{"compound": "amorphous SiO2 network averaging 1/6 OH group per Si atom (model stoichiometry Si36O75H6)", "system": "one H2O molecule, at one cell's lowest site, centred 2.56 Å from the nearest atom of the undisturbed glass, closest contact O to H 1.72 Å", "method": "PBE0-D3(BJ) on r²SCAN+rVV10 geometries", "remark": "not checked against measurements; the glass is a bond-switching model", "energy of solution from the gas phase (negative if energetically favourable) [eV]": -0.68}
{"compound": "gaseous V(O)Me⁻", "system": "quartet, anion of: methyloxovanadium", "method": "ωB97X-D3(BJ)", "V–O interatomic distance [angstrom]": 1.625, "V–C interatomic distance [angstrom]": 2.169, "θ(C–V–O) [degrees]": 129}
{"compound": "H2 adsorbed on Si-terminated hexagonal MoSi2(10-11)", "method": "RPBE//rev-vdW-DF2", "remark": "the same calculation in rev-vdW-DF2 missed its lab check", "adsorption energy, with more negative values meaning stronger binding [eV]": 0.01}
{"compound": "bare Mo(110) surface versus an amorphous Si3N4 surface with 4.3 NH2 per nm² and 4.3 NH per nm²", "system": "initial uptake of MoO2Br2 after the inhibitor aniline (100 Pa; a full layer wherever it stays), precursor at 10 Pa", "method": "transition-state theory on rev-vdW-DF2//r²SCAN+rVV10 (no better than guessing on published processes)", "remark": "this method missed its lab check on sticking probabilities; first steps on ideal surfaces, not a film's selectivity; one patch of a glass that a learned potential made; the slab has a lower form; this approach missed its lab check on selectivity", "log10 of the uptake selectivity for Mo(110) over Si3N4 (ratio of rates) at 250 °C": -11.8, "log10 of the uptake selectivity for Mo(110) over Si3N4 (ratio of rates) at 400 °C": -10.3, "log10 of the uptake selectivity for Mo(110) over Si3N4 (ratio of rates) at 550 °C": -9.0}
{"compound": "interstitial O near the orthorhombic HfO2(100)/amorphous SiO2 interface", "system": "1.3 Å into the amorphous SiO2 from interface 1, bonded to 1 O + 1 Si at charge 0, bonded to 1 Hf + 1 Si at charge -2", "method": "r2SCAN", "remark": "one site in one model; the same calculation in HSE06 missed its lab check", "effective electron correlation energy, U_eff, of the defect in charge state -1 [eV]": -0.92}
{"compound": "bare MgO(100)", "system": "etch step Cl2(g) → Cl (on 1 Mg) + Cl (on 1 O) (Cl2 breaking its Cl-Cl bond), 1.41 nm² cell", "method": "transition-state theory on RPBE//r²SCAN+rVV10", "remark": "not checked against measurements; a lower path may exist", "log base 10 of the number of barrier crossings per second per open site from the gas at 250 °C and 1 Torr": -5.7, "log base 10 of the number of barrier crossings per second per open site from the gas at 600 °C and 1 Torr": -2.3, "log10 of the rate constant in s⁻¹ for reaction from the adsorbed state at 25 °C": -6.0, "log10 of the rate constant in s⁻¹ for reaction from the adsorbed state at 250 °C": 1.9, "log10 of the rate constant in s⁻¹ for reaction from the adsorbed state at 600 °C": 6.1}
{"compound": "gaseous V(OSiMe3)4", "method": "PBE0-D3(BJ)", "shortest centre–ligand V–O bond length [angstrom]": 1.758, "maximum centre–ligand V–O bond distance [angstrom]": 1.782, "IAO charge on the central V [e]": 1.56, "q(V) of the central atom from Bader analysis [e]": 2.22}
{"compound": "bare NiAl(110)", "system": "surface Al atom (bonded to 6 Ni and 2 Al, and to N of the adsorbate; 0.2 Å above the adsorbate-free surface's top heavy atom; one of 2 alike) beside intact adsorbed SiH(NMe2)3, coverage 1.08 per nm²", "method": "r²SCAN ΔSCF on r²SCAN+rVV10 geometries", "remark": "its lab check passed, but had no case like this; its calibration, in a metal, may not carry over; at best metastable, as a reacted form is lower", "aluminum 2p3/2 electron binding energy below the Fermi level after calibration against a single experimental peak [eV]": 72.67}
{"compound": "bare Ru(0001)", "system": "reaction Ru(chd)(CO)3 → Ru(chd)(CO)2* + CO* (Ru(chd)(CO)3 = tricarbonyl(1,3-cyclohexadiene)ruthenium) at a full inhibitor layer of bis(dimethylamino)dimethylsilane (bound by SiMe2(NMe2)2 → SiC6H17N2* + ½ H2; 1.9 per nm²), 1.57 nm² cell", "method": "r²SCAN+rVV10", "remark": "not checked against measurements; the inhibitors move aside, over an unknown barrier", "final-state energy with products adsorbed, relative to reactants at infinite separation [eV]": -2.94}
{"compound": "Si–N bond cleavage by aqueous H2F3⁻ in the silicon nitride cluster model Si(NH2)3-NHSiH3", "system": "3 further explicit waters, etchant at 1 mol/L, associative path", "method": "ωB97M-V/SMD//B3LYP-D4", "remark": "this method missed its lab check", "electronic energy of the product complex relative to the isolated reactants [kJ/mol]": -159.6}
{"compound": "gas-phase transition state [HfI4···Si(NH2)4]‡ leading to Hf(NHSi(NH2)3)I3 + HI", "system": "singlet path; second reactant: a molecular model of an amino group; surface modeled: silicon nitride", "method": "ωB97X-D3(BJ)", "remark": "another of the model's groups binds in the highest saddle, which may lie too low", "interatomic distance R(H-I) of the incipient bond [angstrom]": 1.64, "Mayer's bond order for the nascent hydrogen-iodine bond": 0.86}
{"compound": "the aqueous cleavage of the Al-O bond of Al(OH)2(H2O)-OAl(OH)2(H2O) (a cluster model of Al2O3) by H2O2 (keeping its O-O bond)", "system": "3 further explicit waters, etchant at 1 mol/L, a path on which the metal first binds the new group", "method": "PBE0-D3(BJ)/SMD//B3LYP-D4", "remark": "this method missed its lab check; includes the metal's uptake of water; the metal may hold too few waters; forms with a further bridge, which can be much lower, were left out", "ΔG(separated reactants → product complex) at 25 °C [kJ/mol]": 2.4}
{"compound": "gaseous ZnMe(OiPr)", "system": "name: isopropoxo(methyl)zinc", "method": "PBE0-D3(BJ)//ωB97X-D3(BJ)", "remark": "not checked against measurements", "vertical ionization energy [eV]": 9.05, "AIE [eV]": 8.65}
{"compound": "BPSG oxide with atomic ratios B/Si = 3/14 and P/Si = 2/14 (simulation cell Si28B6P4O75)", "system": "reaction P=O + NH3 → P(NH2)-OH of one molecule with one P=O bond, at one 1.45 Å bond picked as typical, with the attacked P bonded to O at 1.45, O at 1.56, O at 1.56 and O at 1.58 Å, and the double bond's O to 1 P, in the product", "method": "r²SCAN+rVV10", "remark": "the glass is a bond-switching model", "distance from the attacked P to the double bond's O [Å]": 1.59, "P–N_mol distance at the attacked P [angstrom]": 1.73, "separation of the migrating hydrogen from the molecule-derived nitrogen [angstrom]": 2.20, "distance from the double bond's O to the transferred H [Å]": 1.00}
{"compound": "α-Al2O3", "space_group": "R-3c", "system": "vacancy of O next to interstitial H, charge -3", "method": "r2SCAN", "remark": "such values missed their lab check, which had only other elements", "Al 2p EB(defective) − EB(pristine) in the initial-state picture for an atom 1.3 Å from the defect centre [eV]": -3.18, "Al 2p EB(defective) − EB(pristine) in the initial-state picture for an atom 1.7 Å from the defect centre [eV]": -1.60, "Al 2p EB(defective) − EB(pristine) in the initial-state picture for an atom 2.1 Å from the defect centre [eV]": -2.24, "Al 2p EB(defective) − EB(pristine) in the initial-state picture for an atom 2.3 Å from the defect centre [eV]": -1.47, "Al 2p EB(defective) − EB(pristine) in the initial-state picture for an atom 3.0 Å from the defect centre [eV]": -1.11, "Al 2p binding energy shift from the defect-free crystal in the initial-state approximation, for one atom 3.1 Å from the defect centre (lower value of 2 site types at this distance) [eV]": -1.32}
{"compound": "Mo in place of one Si atom 5.4 Å below the Si-terminated C49-TiSi2(021) surface", "system": "axes a < c < b", "method": "BEEF-vdW on rescaled rev-vdW-DF2 geometries", "remark": "the same calculation in rev-vdW-DF2 missed its lab check on pure metals; the real surface would probably be partly covered by its own adatoms", "substitution energy of Mo for Si relative to bulk Mo and bulk Si [eV]": 1.46}
{"compound": "melt-quenched amorphous InGaZnO4 (quench rate 3 K/ps)", "system": "In atom (neighbours O at 2.01, 2.02, 2.13, 2.30 and 2.46 Å; nearest metal Zn at 3.18 Å; 3.83 Å from the defect) at interstitial H (charge +1; as a hydroxyl; nearest metals Ga at 2.3 Å, Ga at 2.7 Å, In at 2.8 Å, Zn at 2.9 Å and In at 3.0 Å)", "method": "LAK on r²SCAN geometries", "remark": "such values missed their lab check, which had only other elements; a learned potential made the glass; includes a lasting rearrangement of the glass", "¹¹⁵In NQCC (C_Q) [MHz]": -321, "η (EFG)": 0.87}
{"compound": "Cu", "space_group": "Fm-3m, no. 225", "system": "substitutional Pd (Cu site) at the 1/2⟨110⟩ dislocation of edge character, Burgers vector 1/2⟨110⟩, line along ⟨112⟩, glide plane (111), one defect per 8.7 Å of line", "method": "r²SCAN on PBEsol geometries", "remark": "this method missed its lab check", "dislocation binding energy Eb (Eb > 0 means attraction) [eV]": 0.17}
{"compound": "bcc Mo Σ13(431)[-111] symmetric tilt GB with Ta solute", "system": "0.99 solute atoms per nm²", "method": "r2SCAN", "remark": "this method missed its lab check", "lowest segregation energy E_seg,min with respect to the most stable solute site in bulk Mo (negative if bound) [eV]": -0.21}
{"compound": "the gas-phase reaction MoO2Br2 + SiCl(OSiH3)3 → MoO2BrCl + SiBr(OSiH3)3", "system": "second reactant: a molecular model of a chloride; surface modeled: silica", "method": "CCSD(T)//ωB97X-D3(BJ)", "remark": "not checked against measurements", "ΔH_rxn at 298 K [kJ/mol]": 13.1}
{"compound": "gas-phase reaction Si(NMe2)(OiPr)3 → Si(NMe2)(OiPr)2 + OiPr", "method": "a collision-limit estimate on ωB97M(2)//PBE0-D3(BJ)", "remark": "not checked against measurements", "log10 of an upper bound on the high-pressure rate constant in s⁻¹ at 200 °C": -37.1, "log10 of an upper bound on the high-pressure rate constant in s⁻¹ at 300 °C": -27.0, "log10 of an upper bound on the high-pressure rate constant in s⁻¹ at 400 °C": -19.8}
{"compound": "gaseous HfF3", "system": "name: hafnium trifluoride", "method": "ωB97X-D3(BJ)", "q_Hirshfeld(Hf) [e]": 0.85, "partial charge per F atom (Hirshfeld) [e]": -0.28, "Hf Hirshfeld spin population": 0.97, "Hirshfeld spin density on each fluorine atom": 0.01}
{"compound": "Pt", "system": "Pd_Pt center", "method": "RPBE", "remark": "the same calculation in PBEsol missed its lab check", "defect relaxation volume [Å3]": -0.4, "slope of the defect formation energy versus biaxial strain in the (111) plane (tensile positive) [meV/%]": 4, "dE_f/dε (uniaxial stress ∥ [100], tensile ε > 0) [meV/%]": 1}
{"compound": "ion-pair production in the gas phase (e + SO2Br → SOBr⁺ + O⁻ + e)", "method": "ωB97M-V//ωB97X-D3(BJ)", "remark": "not checked against measurements", "thermochemical onset at 0 K [eV]": 11.60}